Formula	Symmetry	System	Theory	Remark	Result
ordered Hg0.4Cd0.6S0.8Te0.2	R3m, #160	(10-10) in-plane biaxial strain of +0.75%	PBEsol	-	E_strain 0.459 meV per atom; mean in-plane normal stress in the tension-positive convention 0.492 GPa
Li2MgSiS2Te2	C2	-	r2SCAN	-	electron effective mass 0.55 m₀
Pd3Ir	Pm-3m, #221	in the unit cell of IrRh3	HSE12s	doubtful	density of electronic states g(E) within roughly 0.2 eV on either side of the Fermi level 0.686 states/eV per atom; ⟨vF⟩ 5.779 10⁵ m/s
TiPtNiZn	I-4m2	-	r2SCAN	-	ΔEf -0.7 eV per atom